First-principles data

Q: What does r2SCAN give for BC$_2$V$_6$ [R$\bar{3}$] ((0001)-plane biaxial strain: -1%)?
A: The density of states within about 0.2 eV of the Fermi level is 0.692 states/eV per atom, the energy relative to the unstrained cell is 3.731 meV/atom and the mean in-plane stress, positive in tension is -5.487 GPa.

Q: What does PET-OMat-S (machine-learned potential) give for MoTaC$_2$ [P$\bar{6}$m2] (+6.75% shear, axes [0001] and [11$\bar{2}$0])?
A: The energy relative to the unstrained cell is 25.70 meV/atom and the shear stress is 11.24 GPa.